Calculated properties

crystal, space group, case, method, result
Tl2VI5Br, I4mm, -, DFT-r2SCAN, magnetic moment per atom 0.11 μ_B/atom
HfZr6In, Amm2, -, DFT-r2SCAN, DOS near EF (about ±0.4 eV) 1.156 states/eV per atom; E − E(P4/mmm ordering) 7.965 meV per atom
Li₇TaO₆, "R3, No. 146", +0.5% biaxial strain in the (10-10) plane, GLLB-SC, calculated lowest direct band-gap energy E_dir 7.547 eV
Cr₂Se₂ClI, "Pmm2, No. 25", +3% biaxial strain in the (001) plane, DFT-HSE06, largest local spin magnetic moment μ_spin 3.180 μ_B